DFT results

Calculations on Au2LaSn2 in P4/nmm with r2SCAN yield an unscreened Drude plasma frequency ħω_p of 4.42 eV, a lowest bare plasma energy over all polarisations of 3.43 eV, an energy of the lowest plasmon mode of 11.76 eV, a quasi-static Q_LSPR (−ε1/ε2) at 633 nm of 0.09, a solar-weighted absorptance of an optically thick sample of 41 % and a T_lum (film thickness 10 nm) of 22 %.
Calculations on CuIn4Y in Cmcm with r2SCAN yield an unscreened Drude plasma frequency ħω_p of 4.63 eV, a lowest bare plasma energy over all polarisations of 4.35 eV, an energy of the lowest plasmon mode of 12.06 eV, a quasi-static Q_LSPR (−ε1/ε2) at 633 nm of 0.39, a solar-weighted absorptance of an optically thick sample of 30 % and a T_lum (film thickness 10 nm) of 15 %.